Computed values

[DFT-r2SCAN] SrPtAu11 (C2/m): platinum 5d occupation number per atom = 9.2, normalized first moment of the occupied Pt 5d projected density of states about EF = -2.80 eV, gold 5d occupation number per atom = 9.8, normalized first moment of the occupied Au 5d projected density of states about EF = -4.20 eV
[r2SCAN+rVV10] Ba2InBiAs (P2_1/m): Drude plasma frequency = 1.80 eV, root-mean-square Fermi velocity = 3.29 ×10⁵ m/s, ρ0λ product = 53.0 ×10⁻¹⁶ Ω m², smallest principal plasma frequency = 0.67 eV, maximum plasma frequency = 2.43 eV, ρ0λ along the best axis = 31.0 ×10⁻¹⁶ Ω m²